## SnF4(001), reaction Sn(C2H5)3* + F* + Zn(C2H5)2(g) → Sn(C2H5)4* + ZnF(C2H5)(g) at a top Sn atom (originally bonded to 6 F), 1.65 nm² slab cell
RPBE//r2SCAN+rVV10 results
remark: not checked against measurements; a ligand is more a radical than an anion; a state is an ion pair, not a neutral adsorbed molecule; a state may be metastable; its electronic state is in doubt
reaction energy of the ligand's uptake: 1.34 eV

## pristine Mo(110) slab, band of the rock of CH2 bonded to C and three Mo (one mode per cell) at the reacting site before the step Et* → CH2=CH2* + H* (earlier: Et is adsorbed alone), 1.1 nm² per periodic cell
r2SCAN+rVV10 results
remark: such values missed their lab check in r2SCAN+rVV10
harmonic wavenumber: 646 cm-1
harmonic wavenumber with D in place of H: 485 cm-1

## amorphous SiO2 with 4.1 OH per nm², band of the bend of OH bonded to Si (the highest in wavenumber of 3 such; one mode per cell) at the reacting site before the step O-H* + SiMe3(NMe2) → O-SiMe2(NMe2)* + CH4, 1.5 nm² cell
rev-vdW-DF2 results
remark: such values missed their lab check in r2SCAN+rVV10; one small patch, and a learned potential made the glass
harmonic wavenumber: 1143 cm-1

## Nb impurity at the Σ5 (310)[001] symmetric tilt grain boundary in face-centered cubic Ir, one solute per 0.94 nm² of GB, occupying the most loosely packed Ir site
r2SCAN meta-GGA results
remark: this method missed its lab check
segregation energy from a substitutional site in bulk Ir (negative if bound): -0.30 eV

## antimony substituted for silicon at the coincidence interface joining the silicon-terminated (111) faces of NiSi2 and 3C-SiC, substitutional on Si (1.1 Å from the interface plane, one solute per 1.13 nm²), 9:13 commensurate cells, misorientation 13.9°, SiC strains 2.9% and 2.9%
r2SCAN meta-GGA results
remark: not checked against measurements; an idealized interface, with no sites tried inside the SiC
segregation energy from a substitutional site in bulk NiSi2 (negative if bound): -0.48 eV

## surface-fluorinated monoclinic HfO2(-111) (F coverage: 18.3 atoms/nm²), ligand transfer F* + Al(CH3)3 → CH3* + AlF(CH3)2, which hands CH3 to a top Hf atom (originally bonded to 5 F and 3 O; already with 2 CH3 in place of as many F), 1.31 nm² slab cell
rev-vdW-DF2//r2SCAN+rVV10 results
remark: not checked against measurements; the starting surface has a lower form; the surface is metastable, as it has a lower form
adsorption energy before reaction (negative if bound): -0.66 eV

## In-doped rocksalt Zn0.67Mg0.33O with In on 8.33% of cation sites and charge-compensating cation vacancies on 4.17%, relaxed lattice parameters and positions (zero stress), one Zn26Mg16In4O48 SQS, no configurational averaging
r2SCAN+rVV10 results
volume per cation site: 19.43 Å³

## bare W(110), band of the skeletal bend at C bonded to Mo and O (mixed with the skeletal bend at Mo bonded to five C and four W; 4 modes per cell) at the reacting site after the step Mo(CO)6 → Mo(CO)5* + CO*, 1.1 nm² cell
r2SCAN+rVV10 results
remark: such values missed their lab check in r2SCAN+rVV10; the product may have lower forms
harmonic wavenumber of the band's lowest mode: 458 cm-1
harmonic wavenumber of the band's highest mode: 522 cm-1

## a-InGaO (In:Ga = 3:1), O atom (neighbours Ga at 1.85 Å (which has 4 O), Ga at 1.94 Å (5 O), In at 2.09 Å (5 O); 2.83 Å from the defect) at an O vacancy holding one H (charge +1; as H on metal; the missing O was bonded to 3 In; nearest metals In at 2.2 Å, In at 2.5 Å, In at 2.6 Å, In at 2.8 Å and Ga at 3.0 Å)
HSE06 on r2SCAN geometries results
remark: such values missed their lab check; a learned potential made the glass
quadrupole coupling C_Q of ¹⁷O: 5.87 MHz
field-gradient asymmetry η: 0.06

## amorphous oxide with a metal composition of In:Ga:Zn = 3:1:1, O atom (bonded to 2 In, 1 Ga and 1 Zn; to 2 In and 1 Ga without the defect; 3.36 Å from the defect) at an O vacancy (charge +2; the missing O was bonded to 3 In; nearest metals In at 2.4 Å, In at 2.5 Å, In at 3.0 Å, Zn at 3.1 Å and In at 3.2 Å)
HSE06 on r2SCAN geometries results
remark: such values missed their lab check; a learned potential made the glass
quadrupole coupling C_Q of ¹⁷O: 4.58 MHz

## cubic Y2O3 (Ia-3), Si on Y's site, on the Y site with 6 O neighbours at a mean 2.28 Å, net spin 1 μB at charge +2 and 0 μB at charge +1
DD-r2SCAN results
remark: such values missed their lab check
vertical emission energy if radiative (electron capture at charge +2): 3.97 eV
vertical photoionization energy (electron release from charge +1): 6.68 eV

## Ru at the coincidence interface of Rh(111) with Si-terminated 3C-SiC(111), one solute atom per 0.75 nm², matched at 4:3 surface cells, rotated by 30°, SiC strained by 0.7% and 0.7%
r2SCAN meta-GGA results
remark: this method missed its lab check; an idealized interface, with no sites tried inside the SiC; the conductor would break within itself first
Rice-Wang change in the work of separation per solute atom (negative if embrittling) (solute on the Rh fracture surface): -0.10 eV
change in the work of separation per area (solute on the Rh fracture surface): -0.02 J/m²